{"compound": "bare Mo(110) versus amorphous SiO2 with 4.1 OH per nm²", "system": "initial uptake of bis(ethylbenzene)molybdenum after the inhibitor acetic acid (100 Pa; a full layer wherever it stays), precursor at 10 Pa", "method": "transition-state theory on r²SCAN+rVV10 (no better than guessing on published processes)", "remark": "this method missed its lab check on sticking probabilities; first steps on ideal surfaces, not a film's selectivity; one patch of a glass that a learned potential made; the limits are for a further step that takes 1 s or no time; the slab has a lower form; this approach missed its lab check on selectivity; uptake on SiO2 is rough", "lower limit of log10 of the uptake-rate ratio Mo(110)/SiO2 at 150 °C": 0.9, "upper estimate of log10 of the uptake rate on Mo(110) relative to SiO2 at 150 °C": 2.6}